Calculated properties

## N on O's site in amorphous InGaZnO4 (cooled at 3 K/ps), at an O site originally bonded to In at 2.06 Å, In at 2.09 Å, In at 2.10 Å
HISS results
remark: a learned potential made the glass; not checked against measurements, and a related check on crystals missed; a single hole may be bound too weakly; one site in one model
charge-state transition level (+/0) under the CBM: 1.79 eV
charge-state transition level (0/−) under the CBM: 0.58 eV
charge-state transition level (+/0) referenced to the VBM: 1.77 eV
charge-state transition level (0/−) referenced to the VBM: 2.98 eV